DFT results

[r2SCAN ΔSCF on r2SCAN+rVV10 geometries] adsorbate-free Co(0001), surface Co atom (bonded to 9 Co, and to Cl and Si of the adsorbate; 0.1 Å above the adsorbate-free surface's top heavy atom; one of 2 alike) beside the adsorbed product of the step SiCl4 → SiCl3* + Cl*, coverage 1.19 per nm² (remark: its lab check passed, but had no case like this; the product may have lower forms; about the mean of a spin-split line): Co 2p3/2 BE shift from the substrate signal = -0.14 eV, Co 2p3/2 CLS in the initial-state approximation, relative to the substrate peak = -0.18 eV, Co 2p3/2 core-level shift from the substrate line (final-state part only) = 0.04 eV